Simulation summary

BaTa2F6 (space group P-31m) by r²SCAN => lowest optical phonon frequency at Γ (imaginary shown as negative) 81.77 cm^-1
LaPtAs (space group I4_1md), (110) in-plane biaxial strain of +1.5% by PBEsol => lowest optical phonon frequency at Γ (imaginary shown as negative) 39.94 cm^-1
ordered K0.2Na0.8Br (space group R-3m) by PET-MAD-S 1.6 (machine-learned potential) => lowest optical phonon frequency at Γ (imaginary shown as negative) 39.80 cm^-1
SrB2SiO6 (space group R-3) by r²SCAN => lowest optical phonon frequency at Γ (imaginary shown as negative) 140.2 cm^-1